DFT results

## MgIr2O6 (P42/mnm)
LAK results
remark: doubtful: it includes the strain energy of another functional's geometry
E_f: -1.4 eV per atom

## In3Bi6SbAs2 (C2/m)
PBEsol results
E_f: 0.1 eV per atom

## TiFeBC (P4/nmm)
PBEsol results
remark: not the ground state
E_f: -0.4 eV per atom

## Ge2Sn4Se5Te (P3m1)
WC results
remark: doubtful: it includes the strain energy of another functional's geometry
E_f: -0.4 eV per atom

## TiPdAu6 (C2/m)
r²SCAN results
E_f: -0.2 eV per atom

## YZnAl (Imm2)
PBEsol results
E_f: -0.5 eV per atom

## Sn2CdBr6 (P-31m)
MACE-MPA-0 (machine-learned potential) results
remark: doubtful: it includes the strain energy of another functional's geometry
E_f: -1.0 eV per atom

## Y5Mo2Se12 (C2/m)
BEEF-vdW results
remark: doubtful: it includes the strain energy of another functional's geometry
E_f: -1.3 eV per atom

## LuYMg6 (P4/mmm)
LDA results
remark: doubtful: it includes the strain energy of another functional's geometry
E_f: 0.0 eV per atom

## C14H18Br2At2N2 (P-1)
r2SCAN+D4 results
E_f: -0.2 eV per atom

## ordered Ta0.5Nb0.5Ir5 (C2/m)
PET-MAD-S 1.6 (machine-learned potential) results
E_f: -0.4 eV per atom

## In4B3As7 (R3m)
r²SCAN results
E_f: 0.1 eV per atom